Task: estimate the r2SCAN result for GaAlN2 (Pca21).
Answer: CBM effective mass 0.26 m₀

Q: What does DD-r2SCANH give for SrSnTi2O6 (R3) (using the SrSnHf2O6 cell parameters)?
A: The calculated bandgap is 3.1 eV.

Q: What does sX-LDA give for C4H4Cl2 (P-1) (at 1.5 gigapascals)?
A: The calculated bandgap is 3.0 eV.

Task: estimate the r2SCANh result for SrCaMg4Al4N8 (P1).
Answer: calculated bandgap 3.7 eV

Q: What does PBEsol give for B2 CoFe (Pm-3m) (uniaxial [001] strain of +1.6%)?
A: The net magnetic moment μ is 2.2 μ_B/atom.
Measurements on unstrained CoFe (ordered CsCl type, Pm-3m) find a saturation moment per atom of 2.5 μB (298 K, atomically ordered, approximate value).

Task: estimate the PBEsol result for Cd2ZnS2Te (P3m1).
Answer: lowest zone-centre optic mode frequency (negative when imaginary) 29.29 cm⁻¹

Q: What does PET-MAD-S 1.6 (machine-learned potential) give for Zr3MoC4 (R-3m) (remark: without LO-TO splitting)?
A: The top zone-centre optical mode is 651 cm⁻¹.

Task: estimate the PET-OMAD-S (machine-learned potential) result for AlAsS2 (P2/c) (at 1.5 gigapascals).
Answer: V/N 19 Å3/atom

Q: What does r2SCAN give for NbS2 (P42/mnm)?
A: The D_calc is 4.257 g/cm3, the mean NN distance is 2.427 Å, the a is 6.039 Å, the unit cell dimension c is 3.359 Å and the mean bond length between the S site and its 3 nearest neighbours is 2.457 Å.
When NbS2 (phase not stated) is measured, the density is 4.4 g/cm³.

Q: What does HSE06 give for TiPtNiGa (F-43m) (remark: doubtful: it includes the strain energy of another functional's geometry)?
A: The E_f is -0.8 eV/atom.

Q: What does HSE06 give for LaZnHfAs3 (P21/m) (uniaxial ε_[001] = +2.4%, ε⊥ = 0)?
A: The density of states within about 0.4 eV of the Fermi energy is 0.081 states/eV per atom.

Task: estimate the r2SCAN result for Ti3Nb2V2N7 (R3m) (+2.25% isotropic strain within the (0001) plane) (remark: doubtful).
Answer: E_strained − E_unstrained 12.35 meV atom⁻¹

Q: What does PBEsol give for V3Te4 (C2/m) (sheared by +4.5% between the [100] and [010] axes)?
A: The net magnetic moment μ is 0.3 μ_B/atom.

Task: estimate the PBEsol result for ordered Ge0.5Sn0.5TiC (I-4m2) (using the GeSi2C2Sn cell parameters).
Answer: density of states within about 0.2 eV of the Fermi energy 0.404 states/eV per atom

Q: What does PET-OMAD-S (machine-learned potential) give for VMo8 (I4/mmm)?
A: The bulk modulus is 251 GPa.

Task: estimate the PBEsol result for ordered NiGe0.4Si0.6 (P2/m) (at 4.5 gigapascals).
Answer: density of states within about 0.2 eV of the Fermi energy 0.412 states/eV per atom